DFT results

pristine molybdenum (110) substrate, surface Mo atom (bonded to 10 Mo, and to Cl of the adsorbate; level with the adsorbate-free surface's top heavy atom; one of 5 alike) beside reacted TaCl5 (split into Cl3Ta (on Mo) and 2 × Cl (on Mo)), coverage 0.89 per nm²; r2SCAN+rVV10 (remark: other products may be lower); smallest bonded Mo–Mo distance 2.66 Å; longest Mo-Mo bond distance 3.14 Å; substrate–adsorbate bond distance d(Mo–Cl) 2.53 Å